Simulation summary

Formula & Space group & System & Theory & Remark & Result \\
\hline
amorphous In-Ga-Zn oxide (In:Ga:Zn = 2:1:1) & - & In atom (bonded to 5 O; to 6 O without the defect; 3.23 Å from the defect) at an O vacancy holding two H (charge 0; as two H on metals; the missing O was bonded to 3 In; nearest metals In at 1.9 Å, In at 2.1 Å, In at 2.3 Å, In at 3.1 Å and Ga at 3.4 Å) & r2SCAN & such values missed their lab check, which had only other elements; a learned potential made the glass & ¹¹⁵In NMR quadrupolar coupling parameter C_Q 256 MHz; EFG asymmetry parameter η 0.29 \\
aqueous Si–N hydrolysis of the SiF$_{3}$-N(SiH$_{3}$)$_{2}$ cluster model of SiN_x with water as the attacking species & - & no further explicit solvent waters, etchant at 1 M, associative alternative path, not the lowest located & ωB97M-V/SMD//B3LYP-D4 & this method missed its lab check; ωB97M-V's Si-N barriers are far below those from measured etch rates & effective activation Gibbs energy at 25 °C (maximum rise above the lowest preceding minimum, reactants included) 114.4 kJ mol⁻¹ \\
reaction Rh(Cp)* → Rh(cyclo[CCHCHCHCH])* + H* on Rh(111) & - & - & harmonic transition-state theory on optB88-vdW//rev-vdW-DF2 & the same calculation in rev-vdW-DF2 missed its lab check on barriers; an adsorbate's ring lies on the surface, and has nearly left its metal & log10(k$_{rev}$/s⁻¹) at 300 °C, per site at unit coverages 3.9 \\
hydroxylated monoclinic HfO2(-111), with 2.3 terminal OH and 2.3 bridging OH per nm² & - & reaction O-H* + Mn(EtCp)2 → O-Mn(EtCp)* + EtCpH (first ligand exchange), 1.31 nm² cell & transition-state theory on rev-vdW-DF2//r2SCAN+rVV10 & r2SCAN+rVV10 missed its lab check on barriers; a lower path may exist; crowded by its periodic images & log k (base 10, s⁻¹) referenced to the adsorbed state, T = 100 °C 8.3; log k (base 10, s⁻¹) referenced to the adsorbed state, T = 200 °C 9.3; log k (base 10, s⁻¹) referenced to the adsorbed state, T = 300 °C 10.0; log k (base 10, s⁻¹) referenced to the adsorbed state, T = 400 °C 10.5 \\
fluorinated α-Al$_{2}$O$_{3}$(1$\bar{1}$02) with surface densities of 8.2 nm⁻² terminal F and 8.2 nm⁻² bridging F & - & etch step *AlF + *O + HF(g) + HF(g) → *AlF-F + *O-H + HF(g), where F is shared with Al (HF splitting its H-F bond over AlF and O, with a second HF as the proton's relay), at a site with one Al that starts bonded to O at 1.83, O at 1.85, O at 1.88, O at 1.94, O at 2.00 and F at 1.93 Å, 1.22 nm² cell & r2SCAN+rVV10 & the saddle covers only a later part of the step; the surface is metastable, as it has a lower form; so low a frequency is only rough & lower bound on the magnitude of the TS imaginary frequency 70 1/cm \\
perovskite SrZrO$_{3}$ supercell of 8 formula units with 2 Zr replaced by Y and 1 O removed & - & most stable configuration found, stress-free, Pm symmetry & r2SCAN+rVV10 & not checked against measurements & maximum atomic displacement of O relative to its ideal position 0.73 Å \\
amorphous In-Ga-Zn-O (In:Ga:Zn = 1:4:1) & - & O atom (bonded to 1 In and 2 Ga; 3.93 Å from the defect) at an O vacancy (charge 0; the missing O was bonded to 1 In, 1 Ga and 1 Zn; nearest metals Ga at 1.5 Å, In at 1.8 Å, Zn at 2.5 Å, Ga at 3.3 Å and Ga at 3.5 Å) & r2SCAN & not checked against measurements; a learned potential made the glass; with the core hole its sign may differ & initial-state ΔBE(O 1s) vs. the O mean in the defect-free film -0.59 eV; initial-state chemical shift of the O 1s XPS binding energy from the same atom's defect-free value -0.18 eV \\
bare TiN (100) substrate & - & N atom (in C9H17N2Zr; bonded to 2 C and Zr, and to Ti of the surface; one of 2 alike) of the adsorbed product of the step ZrCp(NMe2)3 → Zr(C5H5)(NMe2)2* + NMe2*, coverage = 0.86/nm2 & RPBE ΔSCF on r2SCAN+rVV10 geometries & not checked against measurements; the program warned about the relaxation's electronic state; the product may have lower forms & core-level N 1s binding-energy shift (relative to N bonded to 2 C and Zr in gaseous ZrCp(NMe2)3, a mean over 3 such atoms, after adding the adsorbate-free surface's work function) -1.16 eV \\
IrAl & Pm$\bar{3}$m & Ge diffusion by exchange with a vacancy, substitutional on the Al site, paired with V_Al & RPBE on r2SCAN geometries & not checked against measurements & binding energy of the solute–vacancy pair (positive values mean binding) 0.37 eV \\
2H-AlN & - & pair made of a missing N atom and Al-site Si (v$_\text{N}$–Si$_\text{Al}$), charge +1, spin 1/2, about Cs symmetry, nucleus: N with 1 Si at 1.80 Å and 3 Al at 1.91 to 1.94 Å, 1.8 Å from the atom with the most spin & r2SCAN on HSE06 geometries & in a test radical the isotropic part was over 25% off the all-electron value & ¹⁴N isotropic hyperfine coupling constant 20.4 MHz; nitrogen-14 anisotropic hyperfine parameter (A∥ − a)/2 2.44 MHz \\
MgZn3Se4 & P-43m & Cr on Zn's site, an ordered alloy & DD-RSH-CAM & less sure for a partly filled d or f shell; this method missed its lab check & ε(0/+) − E$_{v}$ 0.51 eV; donor ionization energy (0/+) 2.86 eV; acceptor ionization energy (-/0) 3.05 eV; E$_{c}$ − ε(-/0) 0.32 eV \\
α-cristobalite SiO$_{2}$(101) surface with 4.9 single silanol groups per nm² & - & band of the bend of OH bonded to Si and Zn (one mode per cell) at the reacting site after the step Zn-O-H* + Hf(NMe2)4 → Zn-O-Hf(NMe2)3* + HNMe2 (earlier: ZnMe2 binds at O-H and loses Me as CH4, then H2O replaces the grafted group's Me with OH, releasing CH4), 1.6 nm² surface cell & r2SCAN+rVV10 & not checked against measurements; the product may have lower forms & IR intensity per cell with the field normal to the surface 29 km/mol \\